Crystal & Space group & Case & Method & Remark & Result \\
\hline
tetragonal Mg2CdZnSe4 & P-4m2 & under biaxial strain of +2% in the (110) plane & r²SCAN & - & volume 26.3 Å³/atom \\
tetragonal TaCo3 & I4/mmm & - & MACE-MPA-0 (machine-learned potential) & without LO-TO splitting & highest zone-center phonon 193 cm-1 \\